First-principles data

## Ba2HgSbBi(100) slab in Cmc21, t_film = 9.8 Å
SG4 results
remark: doubtful: it includes the strain energy of another functional's geometry
surface energy: 0.56 J/m²

## tetra-auricupride (AuCu), Ag(Au) defect, 1/16 substitution
hybrid DFT (HSE06) results
substitution energy: 0.24 eV

## PbSnSTe(010) slab in Cm, t_film = 8.6 Å
DFT (LDA) results
ionization potential: 4.66 eV

## Cd4Hg3Te7 in C2, vanadium substituting for Cd (site 3 of 4), 1/8 substitution
DFT (r2SCAN) results
lattice constant a: 6.572 Å
lattice constant b: 45.52 Å
lattice constant c: 4.625 Å
mean distance from the doped site to its 4 nearest neighbours: 2.741 Å
change in volume per atom: -0.654 %

## RuNi4Al5 in P4/mmm, (110) surface, 8.2 Å film
DFT (r2SCAN) results
work function: 4.82 eV

## Y4Se3STe2 in C2
PET-OMAD-S (machine-learned potential) results
volume: 30.3 Å³ per atom

## ZnMoO4 in C2/m
hybrid DFT (HSE06) results
lattice constant a: 10.35 Å
lattice constant b: 9.366 Å
lattice constant c: 7.015 Å

## Ca2InGaN2 in P4mm
DFT (LDA) results
density of states within about 0.4 eV of the Fermi level: 0.106 states/eV per atom

## YHf4Ru5(110) slab in P4/mmm, t_film = 9.1 Å
DFT (LDA) results
density of states within about 0.2 eV of the Fermi level: 0.796 states/eV per atom

## NiAuSn6(10-10) slab in R-3, t_film = 9.2 Å
hybrid DFT (HSE06) results
remark: doubtful: it includes the strain energy of another functional's geometry
surface energy: 0.44 J/m²

## BaAu2GaAl in I-4m2
SOGGA11 results
density of states within about 0.4 eV of the Fermi level: 0.520 states/eV per atom

## BeMg2Te2Se in Cm
N12-SX results
calculated band gap: 2.57 eV

## Nb3CN2(001) slab in Immm, t_film = 18.8 Å
DFT-PBEsol results
work function: 3.51 eV

## Ti4Mo in P21/m
hybrid DFT (HSE06) results
density of states within about 0.2 eV of the Fermi level: 0.703 states/eV per atom

## Zn3Cd5SeTe7 in Pmm2
M08-SO results
median energy of the optical transitions: 6.448 eV

## Ra2PbTeO6(110) slab in Fm-3m, t_film = 12.3 Å
DFT (r2SCAN) results
remark: doubtful: the cell isn't fully relaxed
calculated smallest direct gap: 2.372 eV

## Sr5CaZn4(110) slab in P4/mmm, t_film = 10.9 Å
hybrid DFT (HSE06) results
remark: doubtful: it includes the strain energy of another functional's geometry
surface energy: 0.51 J/m²

## VRh in P4/mmm, (101) surface, 4.3 Å film
DFT (r2SCAN) results
mean distance to the nearest neighbour: 2.481 Å
distance between the film's outermost nuclei: 2.553 Å
shortest distance between two atoms: 2.481 Å

## GaGeSb in P-3m1, neutral Sb(Ge) defect, 24-atom host supercell, chemical potentials taken from the elemental phases
SevenNet-l3i5 (machine-learned potential) results
defect formation energy: 0.58 eV

## La2YSc in R3m
DFT-PBEsol results
lowest optical phonon at the zone centre (negative if imaginary): 40.46 cm⁻¹

## MgCdTeS in Cm
SOGGA results
energy of mixing from MgCdTe2 and MgCdS2 in the Cm structure: 45.72 meV/atom

## Sc5CN4(001) slab in I4/m, t_film = 6.7 Å
rev-vdW-DF2 results
work function: 4.32 eV

## ThTa2O7 in C2/m, N(O) defect (site 1 of 7), 1/28 substitution
r²SCAN+rVV10 results
remark: doubtful: it includes the strain energy of another functional's geometry
substitution energy: 5.19 eV

## K2MgH4Cr2O10 in P-1, Br(O) defect (site 3 of 5), 1/20 substitution
DFT (r2SCAN) results
remark: doubtful: it includes the strain energy of another functional's geometry
substitution energy: 2.02 eV